Calculated properties

With r2SCAN, we obtain for Pt2NiGe [Fmmm, #69] (remark: doubtful: the average over energy may be far from the value at the Fermi level itself, and can even change the other way) an electronic density of states near the Fermi level (within about 0.4 eV) of 0.504 states/eV per atom. With r2SCAN, we obtain for pretulite (ScPO4) (+2.4% strain along [100], no Poisson relaxation) (remark: doubtful) a directional harmonic mean hole mass ⟨1/m_h*⟩⁻¹ of 2.644 m₀. With PBEsol, we obtain for Lu2O3 [Cmcm, #63] a median photon energy of the optical transitions of 8.583 eV. With vdW-DF3-opt2, we obtain for rock-salt InN (P = 1 GPa) an electronic density of states near the Fermi level (within about 0.2 eV) of 0.069 states/eV per atom, an arithmetic mean of the Voigt and Reuss shear moduli of 101.1 GPa, a Young's modulus E in the Hill approximation of 252.9 GPa, an elastic modulus C11 of 274.7 GPa, an elastic modulus C12 of 116.3 GPa and an elastic modulus C44 of 119.0 GPa. With LDA, we obtain for HfSiC2 [Pmm2, #25] an electronic density of states near the Fermi level (within about 0.2 eV) of 0.377 states/eV per atom and an average electron speed at the Fermi level of 5.832 10⁵ m/s. With PBEsol, we obtain for CoCu7 [P2/m, #10] (constrained to the AgCu7 lattice) a mean nearest-neighbor separation of 2.557 Å and a Co-site bond length averaged over the 12 nearest neighbours of 2.568 Å. With evGW0@r2SCAN, we obtain for Cs2AuSb [Cmcm, #63] a calculated direct band gap of 2.162 eV. Calculations on Ag4TeSe2 [P1, #1] with r2SCAN-L yield an electronic density of states near the Fermi level (within about 0.4 eV) of 0.132 states/eV per atom.